With r²SCAN, we obtain for Cu2BeGeS4 (space group #121) (300 K) a lattice contribution to the thermal conductivity along a within one grain of size 100 nm of 4.6 W/(m K), a κ_L ∥ b (within one 100 nm grain) of 4.6 W/(m K) and a c-axis lattice thermal conductivity of a single 100 nm grain of 3.2 W/(m K).
Calculations on ordered In0.5Ga0.5F3 (space group #148) (600 K) with r²SCAN yield a lattice contribution to the thermal conductivity along a within one grain of size 100 nm of 2.5 W/(m K), a κ_L ∥ b (within one 100 nm grain) of 2.5 W/(m K) and a c-axis lattice thermal conductivity of a single 100 nm grain of 3.2 W/(m K).
Calculations on Ba2Cu2P2Te2O13 (space group #15) (300 K) with r²SCAN yield a lattice contribution to the thermal conductivity along a within one grain of size 100 nm of 1.7 W/(m K), a κ_L ∥ b (within one 100 nm grain) of 0.48 W/(m K) and a c-axis lattice thermal conductivity of a single 100 nm grain of 1.3 W/(m K).
With r²SCAN+U, we obtain for Ba4NiSbO8 (space group Cmmm) (at 300 K) a lattice contribution to the thermal conductivity along a within one grain of size 100 nm of 3.6 W/(m K), a κ_L ∥ b (within one 100 nm grain) of 2.3 W/(m K) and a c-axis lattice thermal conductivity of a single 100 nm grain of 3.7 W/(m K).
Calculations on ordered Sc2Te2.5Se0.5 (space group #12) (600 K) with r²SCAN+rVV10 yield a lattice contribution to the thermal conductivity along a within one grain of size 100 nm of 0.92 W/(m K), a κ_L ∥ b (within one 100 nm grain) of 1.7 W/(m K) and a c-axis lattice thermal conductivity of a single 100 nm grain of 0.70 W/(m K).
With r²SCAN+rVV10, we obtain for Ba4OI6 (space group #186) (300 K) a lattice contribution to the thermal conductivity along a within one grain of size 100 nm of 0.47 W/(m K), a κ_L ∥ b (within one 100 nm grain) of 0.47 W/(m K) and a c-axis lattice thermal conductivity of a single 100 nm grain of 0.46 W/(m K).
Calculations on minium (red lead) (300 K) with r²SCAN yield a lattice contribution to the thermal conductivity along a within one grain of size 100 nm of 1.0 W/(m K), a κ_L ∥ b (within one 100 nm grain) of 1.0 W/(m K) and a c-axis lattice thermal conductivity of a single 100 nm grain of 1.8 W/(m K).
Calculations on Na5GeP3 (space group P21/c) (at 300 K) with r²SCAN yield a lattice contribution to the thermal conductivity along a within one grain of size 100 nm of 0.90 W/(m K), a κ_L ∥ b (within one 100 nm grain) of 0.73 W/(m K) and a c-axis lattice thermal conductivity of a single 100 nm grain of 0.81 W/(m K).
With r²SCAN+rVV10, we obtain for AgMgGaTe3 (space group #8) (300 K) a lattice contribution to the thermal conductivity along a within one grain of size 100 nm of 0.91 W/(m K), a κ_L ∥ b (within one 100 nm grain) of 1.8 W/(m K) and a c-axis lattice thermal conductivity of a single 100 nm grain of 0.86 W/(m K).
Calculations on LaFe2SnO6 (space group #1) (600 K) with r²SCAN+U yield a lattice contribution to the thermal conductivity along a within one grain of size 100 nm of 2.0 W/(m K), a κ_L ∥ b (within one 100 nm grain) of 1.9 W/(m K) and a c-axis lattice thermal conductivity of a single 100 nm grain of 1.8 W/(m K).
With r²SCAN+U+rVV10, we obtain for CoMn5O12 (space group #12) (300 K) a lattice contribution to the thermal conductivity along a within one grain of size 100 nm of 79 W/(m K), a κ_L ∥ b (within one 100 nm grain) of 70 W/(m K) and a c-axis lattice thermal conductivity of a single 100 nm grain of 4.5 W/(m K).
With r²SCAN+U, we obtain for V3O2F5 (space group #71) (300 K) a lattice contribution to the thermal conductivity along a within one grain of size 100 nm of 7.5 W/(m K), a κ_L ∥ b (within one 100 nm grain) of 6.3 W/(m K) and a c-axis lattice thermal conductivity of a single 100 nm grain of 2.5 W/(m K).